Q: What does r²SCAN give for the Σ3 (111) symmetric tilt grain boundary about the [1-10] axis in CsCl-type NiAl, with Cl substituting for Al (solute coverage of 1.76 nm⁻²) (remark: not checked against measurements)?
A: The segregation energy from the same sort of site in bulk NiAl (negative if bound) (most stable site) is -1.01 eV.